cubic Laves phase Pd2Sr (111), terminated by Sr over 3 Pd by r²SCAN → E_vac − EF 1.95 eV
tetragonal GaAgSiSe4 in I-4, tin incorporated on the gallium sublattice by r²SCAN+rVV10 with HSE06 band edges → zero-phonon line (ZPL) for hole capture at q = 0 1.38 eV, Franck–Condon shift for hole capture at charge 0 0.47 eV, average vibrational quantum for hole capture by a center of charge 0 22 meV, lower bound on the electron–phonon coupling strength (Huang–Rhys S) for hole capture at defect charge 0 21.2, classical barrier ΔEb for non-radiative hole capture in the 0 charge state 0.44 eV, free-to-bound emission peak (radiative hole capture, initial q = 0) 0.91 eV
Ta0.25V0.75B2 in P6/mmm, chemically disordered alloy by r²SCAN → average nearest-neighbor distance d(V–B) 2.32 angstrom, average nearest-neighbor distance d(Ta–B) 2.36 angstrom
monoclinic HfO2 in P21/c, fluorine–nitrogen defect pair (F_O–N_i) by r²SCAN (remark: F_O–N_i(-2) can rearrange into a lower defect; F_O–N_i can rearrange into a lower defect) → metastable (-1/-2) double acceptor level above the valence band 1.95 eV